DFT results

With LDA on r2SCAN+rVV10 geometries, we obtain for N-for-O substitution at the (010)-plane 180° ferroelectric domain wall in o-phase (Pca2_1) HfO2 (with the tetragonal pattern kept and the polar layers in register, at -2% biaxial strain across the polar axis, charge -1, defect at (0.25, 0.75, 0.25) of the non-polar parent's cell, 3-fold O site, one defect per 52 Å² of wall) (remark: not checked against measurements; the wall slides freely from some places; the wall is held partway through a step, so it depends on the defects' spacing; uncorrected for its images' field, which can attract the wall) a defect–domain-wall binding energy (positive = attractive) of 0.508 eV.

Calculations on an O atom (bonded to 2 In, 1 Ga and 1 Zn at 1.85 to 2.30 Å) in InGaZnO4 (amorphous, quench rate = 3 K/ps) (quenched structure 6, no defects) with r2SCAN with semicore states (remark: such values missed their lab check; a learned potential made the glass) yield a ¹⁷O quadrupolar coupling constant C_Q of 1.86 MHz.

Calculations on the Au-Li pair (Au_Si–Li_i) in diamond cubic silicon (charge -1, spin 1/2, about C1 symmetry, nucleus: Au with 4 Si at 2.35 to 2.44 Å and 1 Li at 2.44 Å, part of the defect, 2.44 Å from the atom with the most spin) with r2SCAN on HSE06 geometries (remark: transition-metal guests' couplings missed their lab check; the orbital term is left out, and may be large) yield a ¹⁹⁷Au isotropic hyperfine coupling constant of -19.9 MHz and a b(¹⁹⁷Au) (A∥ = A_iso + 2b) of 17.2 MHz.

With r²SCAN, we obtain for a Ga atom (bonded to 5 O; 3.93 Å from the defect) at interstitial H (charge -1; as a hydroxyl; nearest metals Ga at 2.5 Å, Ga at 2.5 Å, Ga at 2.7 Å, Ga at 3.2 Å and Ga at 3.2 Å) in amorphous Ga2O3 (a-Ga2O3) (remark: such values missed their lab check; a learned potential made the glass; metals trap two of the electrons) a ⁷¹Ga quadrupolar coupling constant C_Q of 9.8 MHz and an asymmetry parameter of the nuclear quadrupole interaction of 0.48.

Calculations on nitrogen on the oxygen site with added hydrogen near the interface of a-SiO2 on a-InGaZnO4 (d_int = 1.3 Å (in a-InGaZnO4, from interface #1)) with TASK (remark: one site in one model; a metastable level in HSE06; the glass itself may hold the carrier; the passivant doesn't stay bonded at the defect; includes a wider rearrangement of the stack; an unsure charge correction; the same calculation in HSE06 missed its lab check) yield an ε(+6/+5) − E_VBM, a-InGaZnO4 of 1.70 eV and an ε(+4/+3) − E_VBM, a-InGaZnO4 of 2.17 eV.

Calculations on interstitial O in hexagonal La2O3 [P-3m1] (net spin 1 μB at charge -1 and 0 μB at charge -2) with HSE (remark: one charge is never the lowest (negative U); such values missed their lab check) yield an emission linewidth at 0 K for electron capture by the -1 charge state of 0.50 eV.

With PBEsol on rescaled r2SCAN geometries, we obtain for an unsupported (100) film with a thickness of 5.08 nm, made of cubic titanium nitride [No. 225] (24-layer slab at 300 K, current in the [001] direction) (remark: not checked against measurements) a Sharvin conductance per unit width of 72.7 G₀/nm, a Sharvin conductance per unit area of 1.12 ×10¹⁵ S/m², a ballistic conductance per area normalized to the bulk value of 0.985 and an electrical conductivity normalized to the bulk value for the same constant relaxation time of 0.930.

Calculations on the Na-vacancy pair (NaZn–VO) in wurtzite zinc oxide (charge 0, spin 1/2, about Cs symmetry, nucleus: Na with 3 O at 2.16 to 2.18 Å, part of the defect, 3.27 Å from the atom with the most spin) with r2SCAN on HSE06 geometries (remark: this charge is never the stable one) yield a sodium-23 electric quadrupole coupling constant eQV_zz/h of 5.16 MHz and a N↑ − N↓ in the atom's Voronoi cell of 0.082 electrons.

Calculations on Cl trapped at a vacancy of Si in TiSi2 [Cmcm] (the lowest of the inequivalent Si sites, Cl next to 4 Ti and 8 Si, including the vacancy's formation, Cl taken from Cl2 gas, removed Si referred to the pure element) with r2SCAN+rVV10 on rescaled r2SCAN geometries (remark: not checked against measurements) yield an energy of solution ΔE_sol (ZPE not included) of 2.15 eV and a solution energy E_sol with r²SCAN ZPE of 2.17 eV.

With RPBE//r2SCAN+rVV10, we obtain for the reaction O-H* + InMe3 → O-InMe2* + CH4 (first ligand exchange) on hydroxylated monoclinic ZrO2(001) surface bearing 7.5 bridging OH per nm² (simulation box cross-sectional area: 1.07 nm2) (remark: r2SCAN+rVV10 missed its lab check on barriers) a barrier height ΔE‡ referenced to the adsorbed reactant state of 0.41 eV, an ETS relative to the separated reactants of 0.66 eV, a backward activation energy from the adsorbed product complex of 1.63 eV and a largest energy rise from any state to any later state along the reaction coordinate, including product desorption of 0.66 eV.

With optB88-vdW on rev-vdW-DF2 geometries, we obtain for an ordered monolayer of the carboxylic acid C13H10O2 (R-COOH → RCOO* + ½ H2, R = biphenyl-4-yl) on uncoated NiAl(110) substrate (coverage 3.46 molecules nm⁻², 2 per surface cell) (remark: this kind of calculation missed its lab check; such changes were mostly too negative; noisy by about 0.05 eV) a coating-induced work function change of -1.74 eV.

Calculations on a Zn atom (bonded to 4 O at 1.89 to 2.29 Å) in In-Ga-Zn oxide (amorphous, 2:1:1 metal atomic ratio) (quenched structure 8, no defects) with LAK on r2SCAN geometries (remark: such values missed their lab check; a learned potential made the glass) yield a C_Q (e²qQ/h) of ⁶⁷Zn of -31.5 MHz.

With r2SCAN on r2SCAN+rVV10 geometries, we obtain for an O atom (in CH3O; bonded to C, and to Si of the surface) of reacted MeOH (split into CH3O (on Si) and H (on C)) on unterminated 4H-SiC(11-20) surface (0.93 nm⁻² coverage) (remark: other products may be lower) an O Bader charge (ground state) of -1.40 e, an O Bader charge (core-hole state, incl. hole charge) of -0.80 e and a Bader electron gain ΔN of the adsorbate in response to core ionization (overestimates the transferred charge) of 0.20.

Calculations on H2* → 2 H* on Cp-precovered Ir(111) (2.5 Cp/nm²) (slab area 1.61 × 10⁻¹⁴ cm² per cell) with optB88-vdW//rev-vdW-DF2 (remark: the same calculation in rev-vdW-DF2 missed its lab check on clean surfaces' barriers; the saddle is mainly another motion than the bond's breaking; the clean surface's cell may differ in width; the clean surface's value is doubtful) yield an ETS(covered) − ETS(clean), both relative to the gas phase of 0.10 eV.

With optB88-vdW//rev-vdW-DF2, we obtain for the reaction Hf(HCl)CpNCl* → HfCpNCl* + HCl* on Hf/N-terminated HfN(100) (remark: the same calculation in rev-vdW-DF2 missed its lab check; an earlier saddle may be higher; a reactant or product has no intact minimum) a forward barrier Ea,fwd, referenced to the adsorbed reactant of 0.25 eV.

With r2SCAN+rVV10, we obtain for vanadium at the Al position in cubic ordered In0.75Al0.25As [No. 215] (alloy with ordered site occupancies) a number of unpaired electrons in the +1 charge state of 1, a number of unpaired electrons in the 0 charge state of 2, a V site-projected magnetic moment inside the PAW augmentation sphere, defect charge +1 of 1.34 μB and a V site-projected magnetic moment inside the PAW augmentation sphere, defect charge 0 of 1.94 μB.